{"compound": "H-covered Si(111) (one H on each first-layer Si) after incorporating 1.7 HF units per nm² of surface", "system": "recoil ejection of SiHF2 from the surface, kick along the outward normal to the group SiHF2 as a whole, which has 1 Si-Si bond to the surface and whose Si lies 0.65 Å below the highest atom, 1.15 nm² cell at 0 K, one trajectory after a recoil of 4.473 eV", "method": "r2SCAN molecular dynamics", "attractive force drawing SiHF2 back to the surface after 14.8 fs [eV/Å]": 1.94, "attractive force drawing SiHF2 back to the surface after 31.3 fs [eV/Å]": 2.10, "attractive force drawing SiHF2 back to the surface after 50.8 fs [eV/Å]": 1.95, "attractive force drawing SiHF2 back to the surface after 77.8 fs [eV/Å]": 1.49, "attractive force drawing SiHF2 back to the surface after 115.3 fs [eV/Å]": 0.60}